According to PBEsol ΔSCF on r2SCAN+rVV10 geometries, an F atom (in F5W; bonded to W, and to Hf of the surface) of reacted WF6 (split into F5H2NW (with NH2 from the slab, on Hf and O) and F (on Hf)) on aminated m-HfO<sub>2</sub>(001) with 3.8 bridging NH<sub>2</sub>/nm² and 3.8 bridging OH/nm² (coverage 0.95 per nm²) (remark: not checked against measurements; the surface is metastable, as it has a lower form; other products may be lower) has a F 1s BE shift (reference: F attached to W in WF<sub>6</sub> vapor) of -4.08 eV.